r2SCAN meta-GGA gives Nb4VW3 (space group Pmmm) an intraband plasma frequency of 5.21 eV, a Fermi-surface rms average of vF of 4.53 ×10⁵ m/s, a ρ·λ of 9.25 ×10⁻¹⁶ Ω m², a min. plasma freq. of 4.19 eV, a largest principal value of ωp of 6.21 eV and a resistivity–mean free path product along the best axis of 6.89 ×10⁻¹⁶ Ω m². r2SCAN meta-GGA predicts that BaAgAu2 (space group R-3m) has an unscreened Drude plasma frequency ħω_p of 4.14 eV, a lowest of the three principal unscreened plasma energies of 2.27 eV, a first (lowest) plasmon energy of 6.88 eV, a negative of the ratio of the real to the imaginary part of the permittivity at 633 nm of 0.58, a fraction of incident sunlight absorbed by an opaque specimen of 46 % and a VLT (10 nm film) of 43 %. HSE06 hybrid DFT predicts that Cs2CuC2O6 (space group C2/m, no. 12) has a computed smallest direct band-gap energy Eg,dir of 3.81 eV. r2SCAN meta-GGA predicts that Ru5V4Nb (space group P4/mmm, no. 123) (remark: metallic, and in good metals electrons carry most of the heat) has a Pugh's ratio B/G of 2.59, a vl of 6.32 km s⁻¹, a shear-wave speed cs of 3.19 km s⁻¹, an average acoustic velocity of 3.57 km s⁻¹, a Debye temperature θD of 443 K and a theoretical minimum κL of 1.2 W/(m·K). r2SCAN meta-GGA predicts that CaPd6Cu6 (space group Immm) has a formation energy from the elements of -0.3 eV/atom. r2SCAN meta-GGA gives Ni6RhIr (space group P-6m2) a mean imaginary part of the interband dielectric function from 800 to 2500 nm of 54. r²SCAN+U+rVV10 gives CrTl3Na3Br8 (space group C2/m, no. 12) an effective hole mass along a direction 6° from the a axis of 3.5 m₀, a m*h,b of 9.8 m₀ and an effective mass of holes at 6° to the ab-plane normal of 12 m₀. r²SCAN shifted to the HSE06 gap predicts that Li2AgCuS2 (space group Ibam) has a direct-transition absorption onset at α = 1 × 10⁴ cm⁻¹ of 3.70 eV, a computed optical absorption onset relative to Eg of 0.77 eV, a direct-transition absorption onset at α = 10 × 10⁴ cm⁻¹ of 4.13 eV, a direct optical absorption coefficient α at λ = 589 nm of 0.00 per μm and an ideal solar cell efficiency η (thickness L = 0.5 μm, direct absorption) of 0.5 %. HSE06 hybrid DFT predicts that IrK4O4 (space group C2/m, no. 12) has a computed smallest direct band-gap energy Eg,dir of 2.45 eV. r2SCAN meta-GGA predicts that SrRhGe2Si (space group I4mm) has an unscreened Drude plasma frequency ħω_p of 4.52 eV, a lowest of the three principal unscreened plasma energies of 4.26 eV, a first (lowest) plasmon energy of 15.22 eV, a negative of the ratio of the real to the imaginary part of the permittivity at 633 nm of 0.72, a fraction of incident sunlight absorbed by an opaque specimen of 38 % and a VLT (10 nm film) of 39 %. r²SCAN + SOC gives C2H3N3O4SZn (space group P-1) a valence-band spin splitting of 0.00 meV, a spin-splitting parameter α of the valence band of 0.00 eV Å, a CB spin splitting of 0.00 meV and a spin-splitting coefficient α for conduction electrons of 0.00 eV Å. r2SCAN meta-GGA gives NaCd2AlF8 (space group Cmmm) an energy above the convex hull of 42 meV atom⁻¹, a crystal binding energy relative to isolated atoms of 4.17 eV/atom and a D_calc of 4.42 g/cm3. r2SCAN meta-GGA predicts that PdNi6Mo (space group P4/mmm, no. 123) has an electron occupation of the 4d subshell per molybdenum atom of 5.3, an EF-referenced center of mass of the occupied Mo 4d partial DOS of -3.71 eV, an electron occupation of the 3d subshell per nickel atom of 8.8, an EF-referenced center of mass of the occupied Ni 3d partial DOS of -2.05 eV, an electron occupation of the 4d subshell per palladium atom of 9.4 and an EF-referenced center of mass of the occupied Pd 4d partial DOS of -3.30 eV. r2SCAN meta-GGA gives CuPdHf (space group P4/nmm, no. 129) a mean imaginary part of the interband dielectric function from 800 to 2500 nm of 17. r2SCAN meta-GGA predicts that D019 Mg0.75Cd0.25 has a Vzz at the Mg nucleus of 0.18 ×10²¹ V/m², a Mg quadrupolar asymmetry parameter ηQ of 0.68, a Mg quadrupolar coupling constant CQ (absolute value) of 0.883 MHz, a highest ν_NQR(Mg) of 0.247 MHz, a Vzz at the Cd nucleus of -1.57 ×10²¹ V/m² and a Cd quadrupolar asymmetry parameter ηQ of 0.00. r²SCAN+rVV10 shifted to the HSE06 gap predicts that SmCsS2 (space group P6_3/mmc, no. 194) has a refractive index perpendicular to the c axis at 589 nm of 2.31 and a refractive index along the c axis at 589 nm of 2.23. r²SCAN shifted to the HSE06 gap predicts that Cr4FeCdS8 (space group F-43m, no. 216) has a direct optical absorption coefficient α at λ = 589 nm of 3.6 per μm and an ideal solar cell efficiency η (thickness L = 0.5 μm, direct absorption) of 18.1 %. r2SCAN meta-GGA gives Pt3Ni (space group Imm2, no. 44) an elastic constant C44 of 40.3 GPa, an elastic constant C55 of 114 GPa and an elastic constant C66 of 36.9 GPa. r²SCAN+rVV10 gives VAg3TlSe4 (space group P-43m, no. 215) a computed band gap Eg of 0.0 eV. r2SCAN meta-GGA gives pyrochlore LHO an effective mass of electrons of 4.40 m₀. r2SCAN meta-GGA predicts that Ba6AgN (space group R-3) has a magnetic moment per atom of 0.0 μB per atom. r²SCAN+rVV10 predicts that C12H12F3NO3S (space group P1, no. 1) has an elastic constant C24 of 3.1 GPa, an elastic constant C25 of 0.6 GPa, an elastic constant C26 of -1.5 GPa, an elastic constant C34 of -1.5 GPa, an elastic constant C35 of 4.9 GPa and an elastic constant C36 of 1.3 GPa. r2SCAN meta-GGA predicts that GaIr2Y2 (space group Immm, no. 71) has an Y 4d projected DOS at the Fermi level (states/eV per Y atom) of 0.48, an Ir 5d projected DOS at the Fermi level (states/eV per Ir atom) of 0.35, a Ga 4s projected DOS at the Fermi level (states/eV per Ga atom) of 0.047 and a Ga 4p projected DOS at the Fermi level (states/eV per Ga atom) of 0.48. r²SCAN+U gives MoSrF5 (space group C2/c, no. 15) an electron DOS effective mass of 6.5 m₀, an effective density of states in the conduction band at 300 K of 4.2e+20 cm^-3, an energy distance to the next-lowest conduction band with the same spin orientation of 0.26 eV, a mh* (DOS) of 22 m₀, a 300 K effective density of valence-band states NV of 2.6e+21 cm^-3 and a VB1–VB2 splitting in the spin channel of the VBM of 0.23 eV. r2SCAN meta-GGA gives IrNiCrW (space group Pmmm, no. 47) an average volume per atom of 13 Å^3/atom. r2SCAN meta-GGA gives BaSrAg2In2 (space group P-3m1) a Bader partial charge averaged over Ba sites of 1.26 e, a Bader partial charge averaged over Sr sites of 1.37 e, a Bader partial charge averaged over Ag sites of -0.84 e and a Bader partial charge averaged over In sites of -0.48 e. r2SCAN meta-GGA gives MoCrFe (space group Imma) a maximum sphere-projected spin moment of 2.11 μ_B and an energy difference E_non-AM − EAM between the most stable non-altermagnetic and altermagnetic orders of -16 meV per magnetic atom. r2SCAN meta-GGA predicts that PdSr2TeO6 (space group C2/m, no. 12) has an average volume per atom of 14 Å^3/atom. r²SCAN+rVV10 gives CdHg2Te2S (space group Cmc2_1, no. 36) an effective mass of electrons of 0.04 m₀. r2SCAN meta-GGA gives ScLaS2 (space group R3m, no. 160) an average Bader volume of La of 23.9 Å3, an average Bader volume of Sc of 11.0 Å3 and an average Bader volume of S of 25.9 Å3. r2SCAN meta-GGA gives HfYbO3 (space group Pnma, no. 62) a Bader partial charge averaged over Yb sites of 1.67 e, a Bader partial charge averaged over Hf sites of 2.62 e and a Bader partial charge averaged over O sites of -1.43 e. r2SCAN meta-GGA gives AlGa2Pd4La (space group R-3m, no. 166) a (ρλ)_max (worst transport axis) of 23.9 ×10⁻¹⁶ Ω m².